First-principles data

Crystal & Symmetry & Functional & Valence-band separation Ev1 − Ev2 within the VBM spin channel [eV] & Energy separation between the spin-up and spin-down valence-band maxima [eV] \\
\hline
RbTlPuF6 & P-31c & DFT (r2SCAN) & 0.00 & 1.36 \\